unsupported (001) nanosheet comprising 6 cationic layers of antipolar Pbca-ZrO<sub>2</sub>, (hkl) on the 10.1 × 5.3 × 5.1 Å cell, no adsorbates, 1 La replacing Zr plus 1 H interstitial per 53 Å² in-plane cell, dopants in the outermost cation plane by r²SCAN+rVV10 (remark: not checked against measurements; includes a lasting rearrangement of the host) => mean effective coordination number (ECoN) of La 5.1, average La–ligand distance in the first coordination shell 2.424 Å, ⟨q<sub>Bader</sub>⟩ of La 2.20 e, d<sub>min</sub>(La–H) 2.73 Å, change in bond vectors far from the dopant atoms (mean) 0.01 Å